Simulation summary

According to r²SCAN, the (111) surface plane of O6ScY3 (Ia-3) has a surface energy of 1.1 J m-2.